Simulation summary

A silicon atom occupying a gallium lattice site (Si_Ga) in gallium sesquitelluride (I4₁md) (1 in every 12 substituted) was studied in LDA (remark: doubtful: it includes the strain energy of another functional's geometry), where its energy of substitution equals 1.5 eV.

The (010) face of KNa₂P (Pmmn) (film thickness 16.0 Å) was studied in vdW-DF3-opt2, where its valence band maximum below the vacuum level equals 2.9 eV.

The (110) face of ScHfCuGa (F-43m) (film thickness 6.9 Å) was studied in PBEsol, where its electronic density of states near the Fermi level (within about 0.2 eV) equals 1.060 states/eV per atom and its highest spin moment of any atom equals 0.001 μ_B.

Within LDA, a silicon atom occupying a germanium lattice site (Si_Ge) in Y₅Ge₃C (P6₃/mcm) (1 in every 12 substituted) (remark: doubtful: it includes the strain energy of another functional's geometry) is found to have an energy of substitution of 0.4 eV.

Within r2SCAN, Y₂AlCoIr₂ (C2/m) is found to have a mean Co–neighbor distance (12 nearest neighbors) of 2.865 Å and a mean Ir–neighbor distance (12 nearest neighbors) of 2.866 Å.

Within r2SCAN, an antimony atom occupying a tellurium lattice site (Sb_Te) in Cs₂TeOF₄ (Cmcm) (1 in every 4 substituted) is found to have a cell parameter a of 6.664 Å, a b lattice parameter of 14.57 Å, a unit cell dimension c of 7.242 Å, an average distance from the dopant atom to the nearest neighboring atom of 1.835 Å and a per-atom volume change ΔV/V_0 of 0.420 %.

Within HSE06, the (010) face of SrLaCuSe₃ (P2₁/m) (film thickness 4.1 Å) is found to have a surface energy σ of 0.5 J/m².

Within HSEsol, LaLu3Co2Sn5 (Cm) is found to have a theoretical energy band gap of 0.0 eV.